{"formula": "the gas-phase reaction MoBr5 → MoBr4 + Br", "xc": "PBE0-D3(BJ)", "Mo-L bond length in the reactant (L = leaving ligand, bound through Br) [angstrom]": 2.433, "summed Wiberg-Mayer bond order to the departing ligand": 0.94, "relaxed force constant of the bond that breaks [N/m]": 154, "q_Bader(LG), reactant (LG = leaving group) [e]": -0.38, "unrelaxed electronic dissociation energy [kJ/mol]": 208}